Simulation summary

1. BaMg2P2 (space group P-3m1): r2SCAN+rVV10 avg. Bader vol. (Ba) 27.3 Å^3, avg. Bader vol. (Mg) 6.8 Å^3, avg. Bader vol. (P) 41.8 Å^3
2. V4CoRu5 (space group P4/mmm): r2SCAN meta-GGA unscreened plasma energy of the conduction electrons 4.18 eV, minimum Drude plasma frequency over polarization directions 3.04 eV, lowest plasmon energy 10.84 eV, total solar absorptance of an opaque surface 36 %, luminous transmittance of a 10 nm thick film 10 %, width of the photon-energy range with hyperbolic dispersion 0.00 eV